P substituting for Co at the coincidence interface of Si-terminated CoSi2(111) with Ti(0001), most stable site, one solute atom per 0.86 nm², matched at 7:12 surface cells, rotated by 10.9°, Ti strained by -2.2% and -2.2% by r2SCAN (remark: an idealized interface, with no sites tried inside the Ti; the partner has distorted; the host has moments that may be an artifact; the interface was relaxed in a higher electronic state) -> d_min(P-Si) at the P solute 2.39 Å, d_min(P-Ti) at the P solute 2.50 Å, Bader partial charge of the P impurity atom -1.39 e, phosphorus solute atomic volume from Voronoi analysis 13.6 Å^3